r2SCAN+rVV10 shifted to the HSE06 gap gives KSrP (Pnma) a refractive index at 589 nm (along a) of 2.73, a refractive index at 589 nm (along b) of 2.62 and a refractive index at 589 nm (along c) of 2.64.

r2SCAN+U shifted to the HSE06 gap predicts that MgCoSn$_{2}$V$_{3}$(PO$_{4}$)$_{6}$ (P1, No. 1) has a refractive index at 589 nm (nearly perpendicular to the ab plane) of 1.67, a refractive index at 589 nm (at 14° from b) of 1.83 and a refractive index at 589 nm (at 41° from a) of 2.02.

r2SCAN+rVV10 shifted to the HSE06 gap gives RbGdHgSe$_{3}$ (Cmcm, No. 63) a refractive index at 589 nm (along a) of 2.73, a refractive index at 589 nm (along b) of 2.55 and a refractive index at 589 nm (along c) of 2.81.

r2SCAN+rVV10 shifted to the HSE06 gap gives MgZnSe$_{2}$ (P3m1, No. 156) a refractive index at 589 nm (across c) of 2.40 and a refractive index at 589 nm (along c) of 2.38.

r2SCAN+rVV10 shifted to the HSE06 gap gives CsReO$_{2}$F$_{4}$ (P$\bar{4}$2$_{1}$m, No. 113) a refractive index at 589 nm (across c) of 1.60 and a refractive index at 589 nm (along c) of 1.61.

r2SCAN shifted to the HSE06 gap gives PbScO$_{2}$F (P4mm, No. 99) a refractive index at 589 nm (across c) of 2.22 and a refractive index at 589 nm (along c) of 2.08.

r2SCAN+rVV10 shifted to the HSE06 gap predicts that C$_{6}$H$_{4}$KNO$_{3}$ (P2$_{1}$/c, No. 14) has a refractive index at 589 nm (along a) of 1.66, a refractive index at 589 nm (along b) of 2.07 and a refractive index at 589 nm (perpendicular to the ab plane) of 2.44.

r2SCAN+rVV10 shifted to the HSE06 gap gives anti-Ruddlesden–Popper Ba$_{4}$As$_{2}$O a refractive index at 589 nm (across c) of 3.14 and a refractive index at 589 nm (along c) of 3.28.

r2SCAN shifted to the HSE06 gap predicts that Li$_{3}$Cd$_{2}$RuO$_{6}$ (C2/m, No. 12) has a refractive index at 589 nm (perpendicular to the ab plane) of 2.24, a refractive index at 589 nm (at 35° from a) of 2.50 and a refractive index at 589 nm (at 35° from b) of 2.57.

r2SCAN shifted to the HSE06 gap gives K$_{2}$Ca(TeO$_{3}$)$_{2}$ (R$\bar{3}$m, No. 166) a refractive index at 589 nm (across c) of 1.89 and a refractive index at 589 nm (along c) of 1.71.

r2SCAN+U shifted to the HSE06 gap predicts that V$_{2}$O$_{3}$F$_{3}$ (P1, No. 1) has a refractive index at 589 nm (at 3° from b) of 2.16, a refractive index at 589 nm (at 30° from a) of 2.22 and a refractive index at 589 nm (at 17° from c) of 2.27.

r2SCAN+rVV10 shifted to the HSE06 gap gives K$_{2}$MgHf$_{2}$Se$_{6}$ (C2/m, No. 12) a refractive index at 589 nm (perpendicular to the ab plane) of 2.45, a refractive index at 589 nm (along a) of 2.86 and a refractive index at 589 nm (along b) of 2.88.

r2SCAN shifted to the HSE06 gap gives Ag$_{2}$MgF$_{8}$ (P2$_{1}$/c, No. 14) a refractive index at 589 nm (along b) of 1.50, a refractive index at 589 nm (at 45° from a) of 1.91 and a refractive index at 589 nm (at 26° from c) of 1.98.

r2SCAN+rVV10 shifted to the HSE06 gap predicts that Tl$_{3}$Bi$_{2}$TiTe$_{6}$ (C2/m, No. 12) has a refractive index at 589 nm (at 27° from c) of 4.49, a refractive index at 589 nm (at 45° from a) of 4.86 and a refractive index at 589 nm (along b) of 5.00.

r2SCAN+U+rVV10 shifted to the HSE06 gap gives C$_{3}$H$_{7}$NNiO$_{7}$ (P2$_{1}$2$_{1}$2$_{1}$, No. 19) a refractive index at 589 nm (along a) of 1.58, a refractive index at 589 nm (along b) of 1.61 and a refractive index at 589 nm (along c) of 1.55.

r2SCAN+U shifted to the HSE06 gap predicts that Mn$_{2}$Al$_{4}$Si$_{5}$O$_{18}$ (Cccm, No. 66) has a refractive index at 589 nm (along a) of 1.55, a refractive index at 589 nm (along b) of 1.55 and a refractive index at 589 nm (along c) of 1.53. When it is measured, the refractive index is 1.558 (cordierite, single crystal, at 589 nm, middle principal value) and the refractive index is 1.537 (cordierite, single crystal, at 589 nm, least principal value).

r2SCAN shifted to the HSE06 gap gives Na$_{2}$TlInO$_{4}$ (P2/m, No. 10) a refractive index at 589 nm (perpendicular to the ab plane) of 2.00, a refractive index at 589 nm (along b) of 2.11 and a refractive index at 589 nm (along a) of 2.12.

r2SCAN+rVV10 shifted to the HSE06 gap gives RbPb$_{2}$LaCl$_{8}$ (Pmmm, No. 47) a refractive index at 589 nm (along a) of 1.98, a refractive index at 589 nm (along b) of 1.99 and a refractive index at 589 nm (along c) of 1.99.

r2SCAN shifted to the HSE06 gap predicts that Zn$_{4}$SiS$_{6}$ (Cc, No. 9) has a refractive index at 589 nm (along b) of 2.44, a refractive index at 589 nm (at 17° from c) of 2.44 and a refractive index at 589 nm (at 37° from a) of 2.45.

r2SCAN+rVV10 shifted to the HSE06 gap predicts that C$_{15}$H$_{8}$ClNO$_{2}$ (P$\bar{1}$, No. 2) has a refractive index at 589 nm (at 31° from b) of 1.56, a refractive index at 589 nm (at 34° from a) of 2.10 and a refractive index at 589 nm (at 48° from c) of 2.45.

r2SCAN+rVV10 shifted to the HSE06 gap predicts that Rb$_{2}$TbBiSe$_{4}$ (P2/m, No. 10) has a refractive index at 589 nm (nearly perpendicular to the ab plane) of 2.63, a refractive index at 589 nm (at 5° from a) of 2.96 and a refractive index at 589 nm (along b) of 2.98.

r2SCAN+U shifted to the HSE06 gap predicts that CaAc$_{2}$CoO$_{6}$ (P2$_{1}$/c, No. 14) has a refractive index at 589 nm (along b) of 2.32, a refractive index at 589 nm (at 50° from c) of 2.33 and a refractive index at 589 nm (at 15° from a) of 2.35.

r2SCAN+U shifted to the HSE06 gap gives SrGe2VO7 (C2) a refractive index at 589 nm (along b) of 1.93, a refractive index at 589 nm (at 44° from c) of 1.94 and a refractive index at 589 nm (at 36° from a) of 2.06.

r2SCAN shifted to the HSE06 gap predicts that ScRhO$_{3}$ (Cmcm, No. 63) has a refractive index at 589 nm (along a) of 2.68, a refractive index at 589 nm (along b) of 2.67 and a refractive index at 589 nm (along c) of 2.57.

r2SCAN shifted to the HSE06 gap+SOC gives BiZrCl$_{2}$ (P$\bar{1}$, No. 2) a refractive index at 589 nm (along a) of 3.31, a refractive index at 589 nm (at 34° from c) of 2.53 and a refractive index at 589 nm (at 45° from b) of 3.03.

r2SCAN+rVV10 shifted to the HSE06 gap gives Cs3GaTe3 (C2/m) a refractive index at 589 nm (at 36° from c) of 2.22, a refractive index at 589 nm (along b) of 2.32 and a refractive index at 589 nm (at 49° from a) of 2.38.

r2SCAN shifted to the HSE06 gap+SOC gives CaMgBiI (R$\bar{3}$m, No. 166) a refractive index at 589 nm (across c) of 3.32 and a refractive index at 589 nm (along c) of 3.10.

r2SCAN+rVV10 shifted to the HSE06 gap predicts that Ba$_{2}$ZnSbN (P2$_{1}$/m, No. 11) has a refractive index at 589 nm (at 18° from c) of 3.31, a refractive index at 589 nm (along b) of 3.95 and a refractive index at 589 nm (at 37° from a) of 3.99.

r2SCAN shifted to the HSE06 gap predicts that SrCo$_{4}$In$_{2}$Ge$_{4}$ (I$\bar{4}$2m, No. 121) has a refractive index at 589 nm (across c) of 4.40 and a refractive index at 589 nm (along c) of 4.68.

r2SCAN+U shifted to the HSE06 gap gives Mn3SnO8 (P2) a refractive index at 589 nm (at 32° from a) of 2.78, a refractive index at 589 nm (at 41° from b) of 2.87 and a refractive index at 589 nm (at 50° from b) of 2.88.

r2SCAN+U shifted to the HSE06 gap gives LaTi$_{6}$O$_{12}$ (Cm, No. 8) a refractive index at 589 nm (along b) of 1.69, a refractive index at 589 nm (along a) of 1.65 and a refractive index at 589 nm (perpendicular to the ab plane) of 2.23.

r2SCAN shifted to the HSE06 gap predicts that Dy2TmN3 (P-3m1) has a refractive index at 589 nm (across c) of 2.97 and a refractive index at 589 nm (along c) of 2.96.